First-principles data

Crystal, Symmetry, Case, Method, Result, experiment
KPt₂Te₃, R3̄m, -, r2SCAN+rVV10, magnetic moment 0.00 μB per atom, -
Fe₃Pt₄, I4/mmm, -, DFT-r2SCAN, largest atomic moment 3.36 μB; magnetisation 1.27 T; size of the spin polarisation at Fermi level 41 %; lead of parallel spins over the best other order 8 meV per magnetic atom, -
La₁₆TiPd₁₅Sb₃₂, I4̄2m, -, r2SCAN+rVV10, density 7.86 g/cm³; energy above competing phases 13 meV/atom; cohesive energy 4.57 eV/atom; states at Fermi level 0.56 per eV per atom, -
BaCr2O4, Pmmn, -, DFT-r2SCAN, density 5.40 g/cm³; energy above competing phases -60 meV/atom; cohesive energy 5.54 eV/atom, BaCr2O4 (orthorhombic): density 4.9 g/cm³
TiTa₂₄W₇, Fmmm, -, DFT-r2SCAN, bulk modulus 220 GPa, -
Rh₅Ir₃, P4/mmm, -, DFT-r2SCAN, volume 13.9 Å³ per atom, -
Fe₃Pd₈, C2/m, (312̄) slab, DFT-r2SCAN, work function 4.82 eV, -
PbSn2As2, R-3m, (01-15) surface, r2SCAN+rVV10, surface energy 0.48 J/m², -
europium, Cmme, (010) slab, r2SCAN+rVV10, work function 2.86 eV, "Eu (bcc, Im-3m): work function 2.5 eV"
Cu₃AsTe₄, Pmn2₁, neutral vacant Cu site (Vac_Cu), DFT-r2SCAN, change of the net moment by a vacancy 0.00 μB, -
SrTa₁₁Si₂₄, C2, -, DFT-r2SCAN, formation energy -0.32 eV per atom, -
Ca₃AlSb₃, Pnma, (100) slab, the study of adsorption in HSE06+D4 (starting from r2SCAN's structures), adsorption energy of CO by HSE06+D4 -0.48 eV, -
NiAsO₃, P3̄1m, -, r2SCAN+U, computed band gap 2.41 eV, -
RuCu2Zn5, I4/mmm, (116) surface, DFT-r2SCAN, surface energy 1.46 J/m², -
AuScO₂, P6₃/mmc, -, r2SCAN+rVV10, volume 13.6 Å³ per atom, -
WO(P₂O₇), C2/m, -, r2SCAN+rVV10, formation energy -2.29 eV per atom, -
Er₂CuGe₆, Amm2, (113) slab, DFT-r2SCAN, surface energy 0.90 J/m², -
ordered ZnSe₀.₂₅S₀.₇₅, P4̄3m, -, DFT-r2SCAN, formation energy -0.94 eV per atom, -
ordered CuIn₀.₅Al₀.₅Te₂, I4̄, (100) slab, the study of adsorption in HSE06 (starting from r2SCAN's structures), adsorption energy of CO by HSE06 -0.45 eV, -
Ag₃NbTe₂Se₂, Cmm2, -, a fit to the RPA's screening (on r2SCAN's bands), inverse range of the screening 1.19 Å⁻¹, -
LiEuCu₂Ge₂, P3̄m1, -, DFT-r2SCAN, bulk modulus 72 GPa, -
YWB4, Pbam, -, "r2SCAN, at 300 K with vibrations", volume at 300 K with vibrations by r2SCAN 10.70 Å³ per atom, -
Zr₂NbC₃, Pnma, "(010) slab, slab: large", "BEEF-vdW, on RPBE's structures", adsorption energy of CO by BEEF-vdW -0.981 eV, -
Ti₅Si₃C, P6₃/mcm, (213̄0) slab, DFT-r2SCAN, work function 4.62 eV, -
cubic perovskite strontium lithium hydride, -, -, DD-r2SCANH with spin-orbit coupling, computed band gap 3.74 eV, -
K2NiF4-type rubidium tetrafluorozincate, -, -, DFT-HSE06, formation energy -2.72 eV per atom, -
Ca₂Ga₂O₅, Ima2, (010) slab, DFT-r2SCAN, surface energy 1.26 J/m², -
Sr₂Pd₃Sb₃, Immm, (116) slab, DFT-r2SCAN, work function 3.96 eV, -
K4HfTe4, P42/nmc, (210) surface, r2SCAN+rVV10, surface energy 0.24 J/m², -
GaTi₃N₄, Pm3̄m, -, r2SCAN+rVV10, magnetic moment 0.00 μB per atom, -
RbKMn₂Ga₄(PO₄)₆·4H₂O, C2, -, r2SCAN+U, volume 11.7 Å³ per atom, -
MnTaO4, P-1, -, r2SCAN+U, capacity on filling it with Li 87 mAh/g, -